Computed values

Q: What does r²SCAN+rVV10 give for one Kr atom in amorphous Al3O3N (at one cell's bottleneck, in a ring of 5 Al, 2 N and 3 O atoms, centred 1.84 Å from the nearest atom of the undisturbed glass, closest contact Kr to N 2.47 Å, at the transition state) (remark: a learned potential made the glass; bonds of the glass change; a lower path may be missing)?
A: The highest harmonic frequency from the guest-only partial Hessian is 270 1/cm and the 2nd largest harmonic wavenumber of the guest species with the host immobilized is 210 1/cm.

Task: estimate the ωB97M-V/C-PCM//B3LYP-D4 result for germanium-silicon bond oxidation by an aqueous etchant of H₂O₂ plus HF in the Ge(OH)₃-SiH₃ cluster used to model SiGe (stepwise oxidation mechanism, with 3 additional explicit waters, etchant as a preformed complex at 1 M) (remark: this method missed its lab check).
Answer: free energy of the product complex with respect to the isolated reactants at 25 °C -436.1 kJ mol⁻¹

Task: estimate the r²SCAN ΔSCF result for the Li–Ga complex (Liᵢ–Ga_As) in zinc-blende gallium arsenide [F4̄3m] (charge -1, atom: As with 4 Ga at 2.45 to 2.54 Å and 1 Li at 2.56 Å, 2.6 Å from the defect) (remark: such values missed their lab check; one k-point can split like atoms by about 0.3 eV).
Answer: As 3d core-level binding energy shift from the defect-free crystal -0.24 eV, initial-state As 3d binding-energy shift with respect to the pristine crystal -0.20 eV and final-state contribution to the As 3d core-level shift relative to the perfect crystal -0.04 eV

Task: estimate the r²SCAN-D4//rev-vdW-DF2 result for solid Pd(C11H21N2)2 (C11H21N2 has SMILES CC(=CC(C)=NC(C)C)[N-]C(C)C) (molecular crystal in the P1̄ structure, primitive cell of 2 formula units) (remark: the same calculation in rev-vdW-DF2 missed its lab check on differences between like compounds).
Answer: sublimation energy excluding zero-point and thermal contributions 124.8 kJ mol⁻¹, estimated sublimation enthalpy ΔH_sub at 298 K (static ΔE_sub − 2RT) 119.8 kJ mol⁻¹ and D4 dispersion contribution to the static sublimation energy 90.6 kJ mol⁻¹

Q: What does LAK with a full core hole on r²SCAN geometries give for an O atom (neighbours Ga at 1.87 Å (which has 4 O), Ga at 1.91 Å (4 O), Ga at 2.01 Å (5 O), Zn at 2.37 Å (4 O); 2.94 Å from the defect) at an O vacancy (charge 0; the missing O was bonded to 1 Ga and 2 Zn; nearest metals Ga at 1.5 Å, Zn at 1.5 Å, Zn at 1.9 Å, Ga at 3.0 Å and Zn at 3.3 Å) in amorphous GaZnO_x (Ga/Zn = 1/2) (remark: such values missed their lab check; a learned potential made the glass)?
A: The O K-edge absorption onset shift relative to the same atom without the defect is -0.35 eV and the ΔE_centroid (O K-edge XAS, relative to the same atom without the defect) is -0.01 eV.

Task: estimate the r²SCAN+rVV10 + harmonic transition-state theory on rescaled r²SCAN geometries and vibrations result for Bᵢ diffusion in cubic AuAl₂ (purple plague) [Fm3̄m] (in its equilibrium configuration B kicks out a host Au atom and occupies its site) (remark: not checked against measurements; the lowest interstitial has a host atom off its site, which may take a high barrier to reach; the barrier differs much at the rougher settings that chose the path; most of the impurity would be trapped at vacancies, so a measured diffusivity would be lower).
Answer: log₁₀ D (D in m²/s) at 100 °C -14.6, log₁₀ D (D in m²/s) at 400 °C -10.9, log₁₀ D (D in m²/s) at 800 °C -9.2, activation energy for diffusion from the Arrhenius slope at 400 °C 0.61 eV and log10 of the diffusion pre-exponential factor D_0 (m²/s) at 400 °C -6.3

Q: What does HSE06 ΔSCF on r²SCAN+rVV10 geometries give for an O atom (bonded to C and Hf, and to Al of the surface) of intact adsorbed Hf(OiPr)4 on amorphous Al2O3 with 7.2 OH per nm² (coverage 0.45 per nm²) (remark: its lab check passed, but had no case like this; one small patch, and a learned potential made the glass; the surface is metastable, as it has a lower form)?
A: The O 1s core ionization energy (relative to the vacuum level of the surface with no adsorbate, calibrated using one experimental peak) is 536.28 eV and the O 1s relative binding energy (substrate line set to zero) is 0.29 eV.

Q: What does PBEsol on HSE06 geometries give for substitutional Tc on the Zr site in monoclinic zirconia [P2₁/c] (charge 0, spin 3/2, about C1 symmetry, nucleus: Zr with 7 O at 2.05 to 2.26 Å, 3.19 Å from the atom with the most spin) (remark: hardly checked against measurements for such a metal; the isotropic part is numerically unsure by about 3 MHz; the isotropic part lacks core polarization)?
A: The isotropic component of the ⁹¹Zr hyperfine tensor is -7.86 MHz.

Q: What does PBE0-D3(BJ) on r²SCAN+rVV10 geometries give for one CO2 molecule in glassy As₂Se₃ (single-cell bottleneck, center-to-nearest-atom distance 1.62 Å in the pristine glass, closest approach 3.04 Å between O and Se) (remark: not checked against measurements; a learned potential made the glass)?
A: The bottleneck energy of the easiest permeation path through the glass, relative to the permeant in vacuum is 0.20 eV and the bottleneck energy of the easiest diffusion path through the glass, relative to the most stable site is 0.60 eV.

Q: What does B3LYP-D4/C-PCM with no outer waters give for Zn(C₁₀H₁₃N₂O₈)⁻ (aq) (distorted octahedral, singlet, ligand bound by 2 amine N and 4 carboxyl O, protonated at carboxyl O; ligand, in any protonation state: ethylenediaminetetraacetate)?
A: The minimum Zn–O_carboxyl bond distance is 2.047 Å, the longest bond distance between Zn and a carboxyl O of the ligand is 2.284 Å, the d_min(Zn–Namine) is 2.203 Å and the longest Zn–N bond to the ligand's amino group is 2.246 Å.

Task: estimate the optB88-vdW//rev-vdW-DF2 result for the reaction Al(CH3CH(CH2)CH3)(iPr-amd)* → Al(CH3CH(CH2)CH3)* + iPr-amd* on Al/Cu-terminated η2-CuAl(001) (axes b < c < a) (iPr-amd: N,N'-diisopropylacetamidinate) (remark: this method puts whole depositions too far uphill).
Answer: energy of reaction with all species adsorbed separately 0.29 eV

Task: estimate the rev-vdW-DF2 result for the reaction HCOOH* → HCO* + OH* on Ru(10-15) precovered with 1.2 dmpd per nm² (1.69 nm² cell, dmpd: 2,4-dimethylpentadienyl) (remark: this method missed its lab check on clean surfaces' barriers; the clean surface's cell may differ in width).
Answer: ΔE_a,app (covered − clean), with gas-phase reference states 0.09 eV

Task: estimate the r²SCAN result for the vacancy–N complex (V_S–N_S) in 2H-tungsten disulfide [P6₃/mmc] (2H polytype, at the measured lattice, charge -1, C1 symmetry, local vibrational mode: the 2nd highest of 4).
Answer: proportion of the vibrational mode's kinetic energy localised on the nitrogen of the defect 0.94, kinetic energy fraction of the mode localized on a W neighbor at 1.99 Å from the defect N 0.02 and vibration angle of the defect's N atom with respect to the c-axis 50 °

Q: What does r²SCAN give for an unsupported (110) film with a thickness of 2.91 nm, made of cubic OsSi (osmium monosilicide) [Pm3̄m] (14 atomic layers thick, [001] transport at 300 K, states projected onto atom-centered spheres)?
A: The fraction of the ballistic conductance carried by layer 1 from the top (Os/Si) is 16.0 %, the fraction of the ballistic conductance carried by layer 2 from the top (Os/Si) is 7.1 %, the fraction of the ballistic conductance carried by layer 3 from the top (Os/Si) is 6.4 %, the fraction of the ballistic conductance carried by layer 4 from the top (Os/Si) is 5.1 %, the fraction of the ballistic conductance carried by layer 5 from the top (Os/Si) is 4.9 % and the fraction of the ballistic conductance carried by layer 6 from the top (Os/Si) is 5.2 %.

Q: What does ωB97X-D3(BJ) give for the transition state of the gas-phase ligand exchange Si(CH3)4 + SiH3N(CH3)2 → Si(CH3)3(N(CH3)2) + SiH3CH3 (along the singlet reaction coordinate)?
A: The bond-breaking Si···C distance is 2.25 Å, the MBO of the breaking Si–C bond is 0.60, the bond-breaking Si···N distance is 1.84 Å, the MBO of the breaking Si–N bond is 0.75, the r(Si–N) for the bond being formed is 1.92 Å and the BO_Mayer(Si–N) of the forming bond is 0.64.

Task: estimate the rev-vdW-DF2 result for RuCl(CO)₂(a) → Ru(CO)₂(a) + Cl(a) on RuAl(110)-Al/Ru (remark: this method puts whole depositions too far uphill).
Answer: energy of reaction with all species adsorbed separately -0.02 eV